c-silicon, gold–selenium complex (Au_Si–Se_Si), charge 0, spin 1/2, about Cs symmetry, nucleus: Au with 3 Si at 2.35 to 2.37 Å and 1 Se at 2.76 Å, part of the defect and with the most spin by PBEsol on HSE06 geometries (remark: not a gapped ground state in this method; sensitive to the k-mesh) -> spin-up minus spin-down electron count in the atom's Voronoi cell 0.146 electrons
monoclinic HfO2 in P21/c, Ba on Hf's site next to S on O's site, charge -1, spin 1/2, on the O site with 3 Hf at a mean 2.08 Å, about C1 symmetry, nucleus: Hf with 6 O at 2.00 to 2.22 Å and 1 S at 2.51 Å, 2.51 Å from the atom with the most spin by r2SCAN on HSE06 geometries (remark: this charge is never the stable one) -> spin-up minus spin-down electron count in the atom's Voronoi cell 0.003 electrons
monoclinic zirconia, titanium–fluorine complex (Ti_Zr–F_i), charge -2, spin 1/2, about C1 symmetry, nucleus: F with 3 Zr at 2.21 to 2.38 Å and 5 O at 2.30 to 2.53 Å, part of the defect, 3.26 Å from the atom with the most spin by r2SCAN on HSE06 geometries -> spin-up minus spin-down electron count in the atom's Voronoi cell 0.004 electrons
β-Si3N4 in P63/m, Ge on Si's site next to P on Si's site, charge 0, spin 1/2, about C1 symmetry, nucleus: P with 4 N at 1.57 to 1.67 Å, part of the defect, 3.07 Å from the atom with the most spin by DD-PBE0 on HSE06 geometries (remark: this charge is never the stable one) -> spin-up minus spin-down electron count in the atom's Voronoi cell 0.049 electrons
zinc-blende boron nitride, manganese substitutional on boron (Mn_B), charge 0, spin 2, about D2d symmetry, nucleus: Mn with 4 N at 1.81 to 1.82 Å, part of the defect and with the most spin by PBEsol on HSE06 geometries (remark: the ground state is unsure) -> spin-up minus spin-down electron count in the atom's Voronoi cell 3.251 electrons
zinc-blende SiGe in F-43m, interstitial vanadium (V, which isn't a vacancy), an ordered alloy, charge 0, spin 1/2, about C3v symmetry, nucleus: Si with 4 Ge at 2.40 Å, 9.93 Å from the atom with the most spin, mean of 3 alike by HSE (remark: the ground state is unsure) -> spin-up minus spin-down electron count in the atom's Voronoi cell -0.001 electrons, site-projected net spin of s character (PAW sphere) -0.001 electrons
4H-SiC in P63mc, interstitial Ir, 4H polytype, charge +2, spin 1/2, about Cs symmetry, nucleus: Si with 4 C at 1.85 to 1.94 Å, 2.68 Å from the atom with the most spin by HSE (remark: this charge is never the stable one; sensitive to the k-mesh) -> spin-up minus spin-down electron count in the atom's Voronoi cell 0.007 electrons, site-projected net spin of s character (PAW sphere) 0.003 electrons, p-orbital spin population in the atom's PAW sphere 0.003 electrons
HfSiO4 in I41/amd, Mn on Hf's site, charge +2, spin 5/2, about Cs symmetry, nucleus: Mn with 6 O at 1.85 to 2.07 Å, part of the defect and with the most spin by DD-PBE0 on HSE06 geometries -> spin-up minus spin-down electron count in the atom's Voronoi cell 3.044 electrons